Computed values

The Cd_Si defect in 4H-silicon carbide (P6₃mc) (4H polytype, charge -1, spin 1/2, on the hexagonal site of Si, about C1 symmetry, nucleus: Cd with 4 C at 2.13 to 2.22 Å, part of the defect, 2.22 Å from the atom with the most spin) was studied in HSE06 (remark: the isotropic part lacks core polarization), where its smallest-magnitude principal value of the ¹¹¹Cd hyperfine tensor equals 130 MHz, its intermediate-magnitude principal value of the ¹¹¹Cd hyperfine tensor equals 354 MHz and its ¹¹¹Cd principal hyperfine coupling of largest magnitude equals 372 MHz.